Formula, Space group, System, Method, Remark, Result
Ir2 P1 Tb1, "P2_1/c, no. 14", (013) surface plane, DFT (r2SCAN), -, electron work function 3.90 eV
C1 Sb1 V2, "R-3m, no. 166", -, DFT (r2SCAN), -, maximum on-site magnetic moment 0.69 Bohr magnetons; magnetization 0.00 T; abs(P(EF)) 0.00 %; energy change from FM to the most stable non-FM ordering -23 meV per magnetic atom
Li1 N6 Ta3 Ti2, "P6_3/mcm, no. 193", -, DFT (r2SCAN), -, formation energy from the elements -1.59 eV atom⁻¹
Fe1 Mo1 Ti2, "Fm-3m, no. 225", (111) surface plane, DFT (r2SCAN), -, electron work function 3.89 eV
Cu1 Sc1 Te2, "P3m1, no. 156", -, r²SCAN+rVV10, -, calculated density 5.91 g/cm³; formation energy with respect to competing phases 36 meV/atom; cohesive energy Ec 4.23 eV atom⁻¹
ZrTiN2, R-3m, -, DFT (PBEsol), -, shear modulus of elasticity 171 GPa; E 425 GPa
In2 Mg1 Ni1, "Cmcm, no. 63", -, DFT (r2SCAN), -, calculated band gap 0.00 eV
MgScGaO4, P2/m, -, "HSE06 with spin-orbit coupling where it matters, over all directions", -, electron effective mass 0.41 m_0
chalcopyrite LiAlTe2, -, neutral point defect V_Li, r²SCAN+rVV10, -, change in total supercell magnetisation on introducing a vacancy 0.88 Bohr magnetons
Li2AcInSe4, I-42m, -, DD-RSH-CAM with spin-orbit coupling, -, calculated DD-RSH-CAM Eg(min. direct) − Eg(fundamental) 0.42 eV
Ta3Be2Si, Fddd, (101) surface, DFT (r2SCAN), -, E_surf 2.92 J/m2
Ca1 Co2 Pt10 Sn3, "P4/mmm, no. 123", (114) surface plane, DFT (r2SCAN), "on (114), O next to Ca, H to Pt", "Ea(H2O* dissociation, r2SCAN) 0.56 eV; r2SCAN transition-state energy for H2O dissociation -0.26 eV"
Al1 P1 Se4 Si1 Zn2, "I-4, no. 82", -, DFT (r2SCAN), -, mean atomic volume 22.6 Å³ per atom
Li2 Sn1 Te4 Zn1, "I-4, no. 82", -, r²SCAN+rVV10, -, calculated density 4.75 g/cm³; formation energy with respect to competing phases 2 meV/atom; cohesive energy Ec 2.95 eV atom⁻¹
defect chalcopyrite ZnAl2Te4, -, -, hybrid DFT (HSE06), -, calculated band gap 2.47 eV
As1 Ga1 Ge1 O6, "C2, no. 5", -, "r²SCAN+rVV10, averaged at 300 K", -, average effective mass of holes 15.87 m_0
ZrPt, P4/nmm, (210) surface, DFT (r2SCAN), -, E_surf 1.66 J/m2
AuSb16F47, P1, no spin, optB86b-vdW, -, formation energy from the elements -2.32 eV atom⁻¹
Fe1 Na1 Pt2, "Pnma, no. 62", -, DFT (r2SCAN), -, mean atomic volume 16.9 Å³ per atom
Pm8Al3N6, P-3m1, -, DFT (r2SCAN), -, mean atomic volume 18.6 Å³ per atom
Li6 O1 Te2, "Fm-3m, no. 225", -, DFT (r2SCAN), -, shear modulus of elasticity 17 GPa; E 43 GPa
Al4 Ca1 O16 Pb1 Si4, "P-3, no. 147", -, r²SCAN+rVV10, -, calculated density 3.50 g/cm³; formation energy with respect to competing phases 24 meV/atom; cohesive energy Ec 6.37 eV atom⁻¹
Hf1 N2 Ta1, "P6_3/mmc, no. 194", (10-13) surface plane, DFT (r2SCAN), -, electron work function 3.14 eV
Ni4 Si1 Y1, "Cmmm, no. 65", "(100) surface plane, non-spin-polarized", DFT (r2SCAN), -, E_surf 2.13 J/m2